First-principles data

corundum (aluminium oxide), nearest-neighbor Hf_{Al}–F_{O} pair, charge +1, spin 1/2, about C1 symmetry, nucleus: Al with 5 O at 1.77 to 2.03 Å, 2.8 Å from the atom with the most spin by HSE06 -> integrated spin magnetization in the atom's Voronoi volume 0.124 electrons, spin-up minus spin-down s occupation in the atom's PAW sphere 0.016 electrons, l = 1 component of the spin population in the atom's PAW sphere 0.030 electrons, d-orbital spin population in the atom's PAW sphere 0.015 electrons
perovskite CaTiO3 with 1 Zn for Ti and 2 Nb for Ti in 8 formula units, lowest arrangement found, stress-free, space group P1, pseudocubic axes a ≤ b ≤ c by LDA (remark: not checked against measurements; the cell is polar, so this may be a frozen ferroelectric's response; includes local shifts around the defects) -> P_ion (formal charges) 3.7 μC cm⁻²
amorphous Al2O3 on amorphous InGaZnO4, O atom (bonded to 3 Al at 1.78 to 1.84 Å; 2.4 Å from the defect's centre; 5.3 Å into the amorphous Al2O3 from the other interface) at an O vacancy (charge 0; 5.1 Å into the amorphous Al2O3 from the interface) in a stack by HSE06 ΔSCF (remark: atoms' shifts narrowly missed their lab check; one small model of the interface) -> O 1s BE shift (reference: mean peak position inside the amorphous Al2O3, defect absent) 0.06 eV
amorphous Ga-Zn oxide (Ga:Zn = 2:1), O atom (bonded to 1 Ga and 2 Zn; 3.18 Å from the defect) at an O vacancy (charge 0; the missing O was bonded to 3 Ga; nearest metals Ga at 1.4 Å, Ga at 1.9 Å, Ga at 2.7 Å, Zn at 3.2 Å and Ga at 3.5 Å) by HSE06 on r2SCAN geometries (remark: such values missed their lab check; a learned potential made the glass) -> ¹⁷O NMR quadrupolar coupling parameter C_Q 5.09 MHz
hafnium disulphide in P-3m1, #164, 1T, (0001)[2-1-10] shear, other stresses relaxed by r2SCAN+rVV10 (remark: the indices depend on the axes' setting, which may be turned 180° about c from the usual one) -> lowest vibrational frequency of a small supercell strained 7% in shear (rigid translations removed, imaginary shown as negative) 1.46 THz
hydrogenated amorphous silicon carbide (SiC:H) with 42% H (modelled as Si40C44H60), reaction Si-H + H2S → Si-SH + H2 of one molecule with one Si-H bond, at one 1.49 Å bond picked for a low product, with the attacked Si bonded to 1 H and 3 C, and the leaving H to 1 Si, before the molecule comes by r2SCAN+rVV10 (remark: the glass is a bond-switching model) -> QTAIM charge of the attacked Si center 2.74 e, atoms-in-molecules (AIM) net charge of the leaving hydrogen -0.67 e
amorphous multicomponent oxide with In, Ga and Zn cations in a mole ratio of 4:2:3, O atom (neighbours In at 2.09 Å (which has 5 O), In at 2.21 Å (6 O), In at 2.27 Å (6 O), In at 2.28 Å (6 O)), quenched, defect-free, sample ID 5, 1 eV broadening applied, energy calibrant: measured ZnO peak by r2SCAN with half a core hole (remark: not checked against measurements; a learned potential made the glass) -> cross section at the 1st of 4 maxima in the O K-edge NEXAFS spectrum 0.76 Mb, cross section at the 2nd of 4 maxima in the O K-edge NEXAFS 0.86 Mb, O K-edge absorption cross section at the 3rd of 4 peaks 1.01 Mb, oxygen K-edge X-ray absorption cross section at peak 4 of 4 0.41 Mb
wurtzite gallium(III) nitride in P63mc, #186, nearest-neighbor Sc_{Ga}–Ca_{Ga} pair, charge 0, spin 1/2, about C1 symmetry, nucleus: Ga with 4 N at 1.92 to 1.99 Å, 1.99 Å from the atom with the most spin by r2SCAN on HSE06 geometries (remark: the isotropic part lacks core polarization; in a test radical the isotropic part was over 25% off the all-electron value) -> isotropic hyperfine parameter a(⁶⁹Ga) -81.8 MHz, b(⁶⁹Ga) (axial hf term, A∥ = a + 2b) -2.26 MHz
amorphous Ta2O5 with 4.7 OH groups/nm², C atom (in C2H3O2; bonded to 3 H and C) of reacted acetic acid (split into C2H3O2 (on Ta) and H (on O)), areal coverage of 0.79 per square nanometer by PBEsol ΔSCF on r2SCAN+rVV10 geometries (remark: not checked against measurements; one small patch, and a learned potential made the glass; the surface is metastable, as it has a lower form; other products may be lower) -> ΔEB(C 1s) relative to C coordinated by 3 H and one C in AcOH gas -2.08 eV
gas-phase reaction Hf(MeCp)2(CH3)2 + SiH(NH2)3 → HfH(MeCp)(CH3)2 + Si(NH2)3(cyclo[C(CH3)CHCHCHCH]), second reactant: a molecular model of a hydride on nitride; surface modeled: silicon nitride by ωB97X-D3(BJ) -> entropy of reaction at 298 K and 1 bar 59.0 J/(mol K), ΔZPVE from reactants to products -16.1 kJ mol⁻¹
CNTi2 in I41/amd, #141, Sc diffusion by exchange with a vacancy, ordered compound, not a random alloy, X_Ti–V_Ti pair (X = migrating atom) by r2SCAN (remark: this method missed its lab check) -> Q at fixed vacancy concentration 4.52 eV
rock-salt titanium mononitride in Fm-3m, #225, Ti vacancy defect adjacent to a vanadium-for-Ti substitution, in the lowest-energy configuration along its migration path by r2SCAN (remark: not checked against measurements) -> m_loc (solute) 1.5 μ_B, change in total magnetic moment due to the defect 1.4 μ_B